formula; symmetry; functional; result
monoclinic Sc3O2Se2; C2/m; r2SCAN; bulk modulus B0 97 GPa
monoclinic C5H5ClCuN2O3; C2/c; r²SCAN+rVV10; "per-atom electron population of the occupied N(2p) states 3.2; barycentre of the filled part of the N 2p band referenced to the valence band edge Ev -5.37 eV; per-atom electron population of the occupied H(1s) states 0.5; barycentre of the filled part of the H 1s band referenced to the valence band edge Ev -6.71 eV; per-atom electron population of the occupied Cl(3p) states 5.6; barycentre of the filled part of the Cl 3p band referenced to the valence band edge Ev -1.47 eV"
rhombohedral Al7Au3Nd; R-3c; r2SCAN; "elastic stiffness constant C11 185 GPa; elastic stiffness constant C12 73.2 GPa; elastic stiffness constant C13 59.5 GPa; elastic stiffness constant C33 248 GPa; elastic stiffness constant C44 83.6 GPa; elastic stiffness constant C14 -1.7 GPa"
Y2Pd3ZnGa4; P-4m2; r2SCAN; "modulus of rigidity 23.5 GPa; Young's modulus 65.9 GPa; Poisson's ratio 0.40; density ρ 7.64 g/cm3; bulk modulus −V(∂P/∂V) 110 GPa; universal elastic anisotropy (AU) 1.7"